DFT results

WMo2Si6 [C222], (001) surface, 6.6 Å film / GGA-PBE / γ_surf: 2.00 J m⁻²
GaN (gallium(III) nitride), (101̄0)-oriented surface, film 8.3 angstroms in thickness / r2SCAN+rVV10 (remark: doubtful: it includes the strain energy of another functional's geometry) / γ_surf: 2.07 J m⁻²
ScAl₂P₃ [P6̄m2, No. 187], (112̄0)-oriented surface, film 5.4 angstroms in thickness / GGA-PBEsol (remark: doubtful: it includes the strain energy of another functional's geometry) / γ_surf: 1.29 J m⁻²
Ga₅NP₃As [Imm2, No. 44], (100)-oriented surface, film 5.6 angstroms in thickness / PET-OMat-S (machine-learned potential) / γ_surf: 0.74 J m⁻²
CoAl (cobalt monoaluminide) [R3̄m, No. 166], (101̄0)-oriented surface, film 4.6 angstroms in thickness / r²SCAN (remark: doubtful: it includes the strain energy of another functional's geometry) / γ_surf: 1.58 J m⁻²
Y2ScGaN4 [Cm], (010) surface, 6.5 Å film / GGA-PBEsol / γ_surf: 1.57 J m⁻²
YScInN₃ [C2/m, No. 12], (100)-oriented surface, film 4.9 angstroms in thickness / GGA-PBEsol / γ_surf: 2.74 J m⁻²
rock-salt ScN [Fm-3m], (110) surface, 11.1 Å film / GGA-PBEsol / γ_surf: 2.98 J m⁻²